First-principles data

MACE-MPA-0 (machine-learned potential) predicts that a neutral As interstitial in MnTi3C2As2 (space group P3m1) (32-atom cell, from the pure elements) has a defect formation energy of 3.54 eV.
DFT-LDA gives neutral H_i in SrMg2Rh2 (space group I4/mmm, #139) (25-atom supercell, referenced to the pure elements) (remark: doubtful: it includes the strain energy of another functional's geometry) a defect formation energy of -0.86 eV.